First-principles data

Calculations on a Si atom (in a molecule with no bond to the surface; bonded to N and 3 C; one of 2 alike) of intact adsorbed SiMe3(NHSiMe3) on amorphous Si3N4 with 4.3 NH2 and 4.3 NH per nm² (coverage 0.86 per nm²) with r2SCAN+rVV10 (remark: one small patch, and a learned potential made the glass; the surface is metastable, as it has a lower form) yield a bond length d(Si-N) of 1.74 Å, a minimum Si–C bond length of 1.86 Å, a d_max(Si–C) of 1.88 Å and a Δz above the uppermost heavy atom of the adsorbate-free surface of 1.5 Å.